With HSE06+BSE, we obtain for AlAsSiS in P3m1 ((0001)-plane biaxial strain: +0.5%) a median energy of the optical transitions of 4.753 eV.

With LAK, we obtain for anatase TiO2 in I41/amd a median energy of the optical transitions of 5.963 eV.